{"compound": "hydrogen-terminated silicon (110) surface with one H atom on each topmost Si", "system": "reaction Si-H* + Hf(MeCp)2Me(OMe) → Si-Me* + HfH(MeCp)2(OMe) (Hf(MeCp)2Me(OMe) = methoxo(methyl)bis(methylcyclopentadienyl)hafnium), slab cell with a surface area of 1.25 nm²", "method": "HSE06-D3(BJ)//r2SCAN+rVV10", "remark": "r2SCAN+rVV10 missed its lab check on barriers", "activation barrier (from the adsorbed state) [eV]": 1.99, "transition-state energy (relative to the separated reactants) [eV]": 1.27}